## Sr<sub>2</sub>Rh<sub>4</sub>GeSb<sub>3</sub> (space group P-4m2, #115)
DFT (PBEsol) results
DOS near E<sub>F</sub> (about ±0.4 eV): 0.616 states/eV per atom